compound; case; method; remark; result
unsupported 8-cation-layer (101) slab cleaved from ferroelectric o-ZrO2 (Pca21); c-axis polarization, 37 Å² cell, 4 H2O added to each surface, 1 H⁺ relocated from the positively poled to the negatively poled surface; r²SCAN+rVV10; not checked against measurements; "ECN of cation layer 1 from the P+ surface 6.6; ECN of cation layer 2 from the P+ surface 6.6; ECN of cation layer 3 from the P+ surface 6.7; ECN of cation layer 4 from the P+ surface 6.7; ECN of cation layer 5 from the P+ surface 6.8; ECN of cation layer 6 from the P+ surface 6.7"
unsupported 6-cation-layer (010) slab cleaved from ferroelectric o-Hf0.5Zr0.5O2 (Pca21); clean slab, biaxial strain of +1.5%, polar axis along c, alternating Hf/Zr layers; r²SCAN+rVV10; "not checked against measurements; it may have no barrier to the lower form; only metastable"; "cation layer 1 effective coordination number (layers numbered from the surface, mean of top and bottom) 5.2; cation layer 2 effective coordination number (layers numbered from the surface, mean of top and bottom) 6.8; cation layer 3 effective coordination number (layers numbered from the surface, mean of top and bottom) 6.8"
a free-standing (112) film of 6 cation layers cut from tetragonal (P42/nmc) HfO2; indexed on a 3.6 × 3.6 × 5.2 Å cell, bare, held to its symmetry; r²SCAN+rVV10; "not checked against measurements; keeps its phase only while its symmetry is held"; "cation layer 1 effective coordination number (layers numbered from the surface, mean of top and bottom) 5.2; cation layer 2 effective coordination number (layers numbered from the surface, mean of top and bottom) 6.9; cation layer 3 effective coordination number (layers numbered from the surface, mean of top and bottom) 6.9"